Simulation summary

compound & symmetry & functional & result \\
\hline
BaIn2ZrF8 & #10 & r2SCAN meta-GGA & mean Bader effective charge QB of Ba 1.74 e; mean Bader effective charge QB of In 0.94 e; mean Bader effective charge QB of Zr 2.88 e; mean Bader effective charge QB of F -0.81 e \\
GdYbAgS3 & C2/m & r2SCAN meta-GGA & mean Bader effective charge QB of Ag 0.34 e; mean Bader effective charge QB of Gd 1.87 e; mean Bader effective charge QB of Yb 1.62 e; mean Bader effective charge QB of S -1.27 e \\
NbW14Mo & #65 & r2SCAN meta-GGA & mean Bader effective charge QB of Nb 0.82 e; mean Bader effective charge QB of W -0.07 e; mean Bader effective charge QB of Mo 0.10 e \\
beta-AuSe & - & r2SCAN meta-GGA & mean Bader effective charge QB of Au 0.03 e; mean Bader effective charge QB of Se -0.03 e \\
La2InSn2 & #127 & r2SCAN meta-GGA & mean Bader effective charge QB of La 1.36 e; mean Bader effective charge QB of In -0.45 e; mean Bader effective charge QB of Sn -1.13 e \\
V2OF4 & C2/c & r²SCAN+U & mean Bader effective charge QB of V 2.01 e; mean Bader effective charge QB of O -0.97 e; mean Bader effective charge QB of F -0.76 e \\
Hf2Co2Ir & #127 & r2SCAN meta-GGA & mean Bader effective charge QB of Hf 1.63 e; mean Bader effective charge QB of Co -0.88 e; mean Bader effective charge QB of Ir -1.48 e \\
Ti2RhPt & P4/mmm & r2SCAN meta-GGA & mean Bader effective charge QB of Ti 1.41 e; mean Bader effective charge QB of Rh -1.13 e; mean Bader effective charge QB of Pt -1.69 e \\
BaLaCdTaO6 & #8 & r2SCAN meta-GGA & mean Bader effective charge QB of Ba 1.58 e; mean Bader effective charge QB of La 2.16 e; mean Bader effective charge QB of Cd 1.32 e; mean Bader effective charge QB of Ta 2.96 e; mean Bader effective charge QB of O -1.34 e \\
MgCu2Au2 & C2/m & r2SCAN meta-GGA & mean Bader effective charge QB of Mg 1.63 e; mean Bader effective charge QB of Cu 0.03 e; mean Bader effective charge QB of Au -0.84 e \\
BaAgGa & #198 & r2SCAN meta-GGA & mean Bader effective charge QB of Ba 1.21 e; mean Bader effective charge QB of Ag -0.85 e; mean Bader effective charge QB of Ga -0.36 e \\
Ba3CaSi2 & #72 & r2SCAN meta-GGA & mean Bader effective charge QB of Ba 1.11 e; mean Bader effective charge QB of Ca 1.30 e; mean Bader effective charge QB of Si -2.31 e \\
Mg6Ag2Ga & #71 & r2SCAN meta-GGA & mean Bader effective charge QB of Mg 1.35 e; mean Bader effective charge QB of Ag -2.69 e; mean Bader effective charge QB of Ga -2.74 e \\
TlGa3Cl8 & #12 & r²SCAN+rVV10 & mean Bader effective charge QB of Tl 0.81 e; mean Bader effective charge QB of Ga 1.37 e; mean Bader effective charge QB of Cl -0.61 e \\
W3Al4Ge2 & #5 & r2SCAN meta-GGA & mean Bader effective charge QB of W -1.54 e; mean Bader effective charge QB of Al 1.59 e; mean Bader effective charge QB of Ge -0.86 e \\
MoCoIr2 & #63 & r2SCAN meta-GGA & mean Bader effective charge QB of Mo 1.10 e; mean Bader effective charge QB of Co 0.26 e; mean Bader effective charge QB of Ir -0.68 e \\
Cu3Co4ZrO12 & #71 & r²SCAN+U & mean Bader effective charge QB of Cu 1.26 e; mean Bader effective charge QB of Co 1.57 e; mean Bader effective charge QB of Zr 2.65 e; mean Bader effective charge QB of O -1.06 e \\
Li2CoF4 & C2/m & r²SCAN+U & mean Bader effective charge QB of Li 0.92 e; mean Bader effective charge QB of Co 1.52 e; mean Bader effective charge QB of F -0.84 e \\
SrAg(HF2)F4 & #2 & r2SCAN meta-GGA & mean Bader effective charge QB of Ag 1.53 e; mean Bader effective charge QB of Sr 1.77 e; mean Bader effective charge QB of H 0.74 e; mean Bader effective charge QB of F -0.67 e \\
La17Al4Si9N33 & #216 & r2SCAN meta-GGA & mean Bader effective charge QB of La 1.94 e; mean Bader effective charge QB of Al 2.47 e; mean Bader effective charge QB of Si 3.13 e; mean Bader effective charge QB of N -2.15 e \\
In3TeI7 & P3m1 & r²SCAN+rVV10 & mean Bader effective charge QB of In 1.15 e; mean Bader effective charge QB of Te -0.44 e; mean Bader effective charge QB of I -0.43 e \\
ZnVO3 & #2 & r²SCAN+U & mean Bader effective charge QB of Zn 1.38 e; mean Bader effective charge QB of V 2.14 e; mean Bader effective charge QB of O -1.18 e \\
Sr3AuGa & C2/m & r2SCAN meta-GGA & mean Bader effective charge QB of Sr 1.06 e; mean Bader effective charge QB of Au -1.80 e; mean Bader effective charge QB of Ga -1.39 e \\
Zr2Ru5InSi2 & #127 & r2SCAN meta-GGA & mean Bader effective charge QB of Zr 1.74 e; mean Bader effective charge QB of Ru -1.07 e; mean Bader effective charge QB of In 0.41 e; mean Bader effective charge QB of Si 0.73 e \\